DFT results

a-InGaZnO4 (cooling rate 3 K/ps), Ga atom (with a share of the trapped electrons; neighbours O at 1.87, 1.87 and 1.92 Å; nearest metal In at 2.61 Å; 1.47 Å from the defect) at an O vacancy (charge 0; the missing O was bonded to 1 In, 1 Ga and 1 Zn; nearest metals Ga at 1.5 Å, Zn at 1.8 Å, In at 1.8 Å, In at 3.4 Å and Zn at 3.4 Å)
functional: r²SCAN ΔSCF
remark: not checked against measurements; a learned potential made the glass
Ga 2p chemical shift in binding energy, referenced to the average of all Ga sites in the defect-free film: -0.17 eV